| formula | space group | system | theory | remark | result |
|---|---|---|---|---|---|
| TiSe | Pnma | (001) surface, 15.7 Å film | r2SCAN | - | density of states within about 0.2 eV of the Fermi level 0.654 states/eV per atom |
| SnCdSb2 | R3m, No. 160 | (11-20) surface plane, 6.9 Å thick film | PBE | - | density of states within about 0.2 eV of the Fermi level 0.548 states/eV per atom |
| RuMoV2 | Fm-3m, No. 225 | (110) surface plane, 4.2 Å thick film | PBEsol | - | density of states within about 0.2 eV of the Fermi level 1.051 states/eV per atom |
| Ru2PtNi | P4mm | (110) surface, 3.8 Å film | r2SCAN | - | density of states within about 0.2 eV of the Fermi level 1.431 states/eV per atom |
| SnCu3 | - | slab model of the (0001) surface, ≈8 Å thick, Sn → Rh substitution at the outermost Sn sites | PBEsol | doubtful | density of states within about 0.2 eV of the Fermi level 0.338 states/eV per atom |
| XA-type AlCoCr2 | - | - | PBEsol | doubtful | density of states within about 0.2 eV of the Fermi level 0.899 states/eV per atom; mean Fermi velocity 1.605 10⁵ m/s |
| VSeTe | P-3m1 | sheet, 3 layers | LDA | doubtful | density of states within about 0.2 eV of the Fermi level 0.404 states/eV per atom; spin polarisation near the Fermi level -20.82 % |
| anti-CdI2-type tantalum hemicarbide | - | (10-10) surface plane, 10.7 Å thick film | PBEsol | - | density of states within about 0.2 eV of the Fermi level 0.685 states/eV per atom |